First-principles data

Crystal	Space group	Case	Method	Result
GeSi6C	P3m1	fixed SnSi6C cell	GGA-PBEsol	mean density of states in a window of roughly ±0.2 eV centred on EF 0.108 states/eV per atom
ZrCuPdAl	F-43m	-	r2SCAN+SOC	mean density of states in a window of roughly ±0.2 eV centred on EF 0.387 states/eV per atom; ⟨vF⟩ 4.617 10⁵ m/s
Hf2GaB6	P6/mmm	-	HSE	mean density of states in a window of roughly ±0.2 eV centred on EF 0.160 states/eV per atom; G_Hill 144.2 GPa; Young's modulus E in the Hill approximation 348.5 GPa; stiffness matrix element C11 468.8 GPa; stiffness matrix element C12 163.2 GPa; stiffness matrix element C13 102.1 GPa
Zr3RuAl3Sn2	P-62m	-	r²SCAN	mean density of states in a window of roughly ±0.2 eV centred on EF 0.554 states/eV per atom